| formula | space group | system | method | remark | result |
|---|---|---|---|---|---|
| tetragonal Y-Ti-Ir-Al compound YTiIr₂Al | I4̄m2 | - | PBEsol+DMFT | - | largest long-lived d-shell local moment in the paramagnetic state 0.115 Bohr magnetons; largest instantaneous d-electron local moment 1.566 Bohr magnetons; quasiparticle mass enhancement 1.045 |
| monoclinic Mg-Co-Zn-In compound Mg₂CoZn₂In | C2/m | - | PBEsol+DMFT | - | largest long-lived d-shell local moment in the paramagnetic state 0.269 Bohr magnetons; largest instantaneous d-electron local moment 1.357 Bohr magnetons; quasiparticle mass enhancement 1.408 |
| trigonal VMoSi₄C₆ | P3m1 | - | PBEsol+DMFT | - | largest long-lived d-shell local moment in the paramagnetic state 0.269 Bohr magnetons; largest instantaneous d-electron local moment 1.748 Bohr magnetons; quasiparticle mass enhancement 1.188 |
| Y3Ru2Au | P4/mmm | - | PBEsol+DMFT | - | largest long-lived d-shell local moment in the paramagnetic state 0.074 Bohr magnetons; largest instantaneous d-electron local moment 1.452 Bohr magnetons; quasiparticle mass enhancement 1.088 |
| MnFe2Ni | I4/mmm | - | PBEsol+DMFT | - | largest long-lived d-shell local moment in the paramagnetic state 1.595 Bohr magnetons; largest instantaneous d-electron local moment 2.553 Bohr magnetons; quasiparticle mass enhancement 2.949 |
| rutile molybdenum(IV) oxide | P4₂/mnm | sheared by +3.6% between the [110] and [001] axes | PBEsol+DMFT | - | largest long-lived d-shell local moment in the paramagnetic state 1.674 Bohr magnetons; largest instantaneous d-electron local moment 2.154 Bohr magnetons |
| Ti2CuAl3 | R-3m | +2.25% biaxial strain in the (11-20) plane, other dimensions held | PBEsol+DMFT | - | largest long-lived d-shell local moment in the paramagnetic state 0.413 Bohr magnetons; largest instantaneous d-electron local moment 1.694 Bohr magnetons; quasiparticle mass enhancement 1.327 |
| cubic V-Pd compound VPd₃ | Pm3̄m | +0.8% (111) biaxial strain | PBEsol+DMFT | not the ground state | largest long-lived d-shell local moment in the paramagnetic state 1.753 Bohr magnetons; largest instantaneous d-electron local moment 2.457 Bohr magnetons; quasiparticle mass enhancement 2.611 |
| TiTa4 | R-3m | -3.6% biaxial strain in the (0001) plane | PBEsol+DMFT | - | largest long-lived d-shell local moment in the paramagnetic state 0.291 Bohr magnetons; largest instantaneous d-electron local moment 1.624 Bohr magnetons; quasiparticle mass enhancement 1.077 |
| L12 NbIr₃ | - | uniaxially strained by +1% along [110] | PBEsol+DMFT | - | largest long-lived d-shell local moment in the paramagnetic state 0.000 Bohr magnetons; largest instantaneous d-electron local moment 1.692 Bohr magnetons; quasiparticle mass enhancement 1.011 |
| cubic Pd-Ag-Sn compound Pd₂AgSn | Fm3̄m | - | PBEsol+DMFT | - | largest long-lived d-shell local moment in the paramagnetic state 0.012 Bohr magnetons; largest instantaneous d-electron local moment 0.654 Bohr magnetons; quasiparticle mass enhancement 1.016 |
| tetragonal W-Rh compound W₄Rh | I4/m | - | PBEsol+DMFT | - | largest long-lived d-shell local moment in the paramagnetic state 0.135 Bohr magnetons; largest instantaneous d-electron local moment 1.290 Bohr magnetons; quasiparticle mass enhancement 1.049 |
| monoclinic Fe₂CoSi (iron cobalt silicide) | C2/m | - | PBEsol+DMFT | - | largest long-lived d-shell local moment in the paramagnetic state 1.599 Bohr magnetons; largest instantaneous d-electron local moment 2.216 Bohr magnetons; quasiparticle mass enhancement 3.584 |
| tetragonal Ca₂RuNiGe₂ (calcium ruthenium nickel germanide) | P4̄m2 | - | PBEsol+DMFT | - | largest long-lived d-shell local moment in the paramagnetic state 0.082 Bohr magnetons; largest instantaneous d-electron local moment 1.436 Bohr magnetons; quasiparticle mass enhancement 1.102 |
| cubic Ni-In-Sn compound Ni₄In₅Sn₃ | P4̄3m | - | PBEsol+DMFT | - | largest long-lived d-shell local moment in the paramagnetic state 0.033 Bohr magnetons; largest instantaneous d-electron local moment 0.948 Bohr magnetons; quasiparticle mass enhancement 1.117 |
| tetragonal Ta-Rh-Cu compound TaRhCu₂ | I4̄m2 | - | PBEsol+DMFT | - | largest long-lived d-shell local moment in the paramagnetic state 0.037 Bohr magnetons; largest instantaneous d-electron local moment 1.199 Bohr magnetons; quasiparticle mass enhancement 1.016 |
| Nb2Ta2CN3 | P3m1 | - | PBEsol+DMFT | - | largest long-lived d-shell local moment in the paramagnetic state 0.122 Bohr magnetons; largest instantaneous d-electron local moment 1.643 Bohr magnetons; quasiparticle mass enhancement 1.067 |
| V2TaWGe8 | P-1 | - | PBEsol+DMFT | - | largest long-lived d-shell local moment in the paramagnetic state 0.189 Bohr magnetons; largest instantaneous d-electron local moment 1.890 Bohr magnetons; quasiparticle mass enhancement 1.162 |
| L21 MgSnNi₂ | - | - | PBEsol+DMFT | - | largest long-lived d-shell local moment in the paramagnetic state 0.054 Bohr magnetons; largest instantaneous d-electron local moment 0.892 Bohr magnetons; quasiparticle mass enhancement 1.237 |
| tetragonal dimanganese arsenide (Mn₂As) | P4/nmm | - | PBEsol+DMFT | - | largest long-lived d-shell local moment in the paramagnetic state 3.651 Bohr magnetons; largest instantaneous d-electron local moment 3.780 Bohr magnetons |
| cubic V₆WGe (vanadium tungsten germanide) | Pm3̄ | - | PBEsol+DMFT | - | largest long-lived d-shell local moment in the paramagnetic state 0.186 Bohr magnetons; largest instantaneous d-electron local moment 1.871 Bohr magnetons; quasiparticle mass enhancement 1.233 |
| VGeS4 | I41md | - | PBEsol+DMFT | - | largest long-lived d-shell local moment in the paramagnetic state 0.647 Bohr magnetons; largest instantaneous d-electron local moment 1.842 Bohr magnetons; quasiparticle mass enhancement 1.782 |
| orthorhombic Ti-Ru compound TiRu | Cmmm | - | PBEsol+DMFT | - | largest long-lived d-shell local moment in the paramagnetic state 0.064 Bohr magnetons; largest instantaneous d-electron local moment 1.596 Bohr magnetons; quasiparticle mass enhancement 1.156 |
| orthorhombic Ta-Pd-In compound TaPdIn | Cmcm | - | PBEsol+DMFT | - | largest long-lived d-shell local moment in the paramagnetic state 0.018 Bohr magnetons; largest instantaneous d-electron local moment 0.738 Bohr magnetons; quasiparticle mass enhancement 1.008 |
| tetragonal Mg₂Ru₂P (magnesium ruthenium phosphide) | P4/mbm | - | PBEsol+DMFT | - | largest long-lived d-shell local moment in the paramagnetic state 0.064 Bohr magnetons; largest instantaneous d-electron local moment 1.374 Bohr magnetons; quasiparticle mass enhancement 1.142 |
| MgNbGa2 | P4/mmm | on the lattice of MgZrGa2 | PBEsol+DMFT | - | largest long-lived d-shell local moment in the paramagnetic state 0.192 Bohr magnetons; largest instantaneous d-electron local moment 1.745 Bohr magnetons; quasiparticle mass enhancement 1.115 |
| Co2Zn2Ge | P-3m1 | -2.4% uniaxial strain along [11-20] | PBEsol+DMFT | - | largest long-lived d-shell local moment in the paramagnetic state 0.173 Bohr magnetons; largest instantaneous d-electron local moment 1.351 Bohr magnetons; quasiparticle mass enhancement 1.370 |
| ilmenite-type lithium metaniobate | R3̄ | - | PBEsol+DMFT | - | largest long-lived d-shell local moment in the paramagnetic state 0.000 Bohr magnetons; largest instantaneous d-electron local moment 1.365 Bohr magnetons |
| monoclinic Ti-Ta-Al compound TiTaAl₂ | P2/m | - | PBEsol+DMFT | - | largest long-lived d-shell local moment in the paramagnetic state 0.263 Bohr magnetons; largest instantaneous d-electron local moment 1.631 Bohr magnetons; quasiparticle mass enhancement 1.154 |
| trigonal LiInRuH₆ (lithium indium ruthenium hydride) | P312 | - | PBEsol+DMFT | - | largest long-lived d-shell local moment in the paramagnetic state 0.055 Bohr magnetons; largest instantaneous d-electron local moment 1.297 Bohr magnetons |
| cubic Ti-Ir-Co compound TiIrCo₄ | F4̄3m | - | PBEsol+DMFT | - | largest long-lived d-shell local moment in the paramagnetic state 0.656 Bohr magnetons; largest instantaneous d-electron local moment 1.603 Bohr magnetons; quasiparticle mass enhancement 1.877 |
| trigonal MgLaNi₂P₂ (magnesium lanthanum nickel phosphide) | P3̄m1 | -0.5% (112̄0) biaxial strain | PBEsol+DMFT | - | largest long-lived d-shell local moment in the paramagnetic state 0.066 Bohr magnetons; largest instantaneous d-electron local moment 0.949 Bohr magnetons; quasiparticle mass enhancement 1.215 |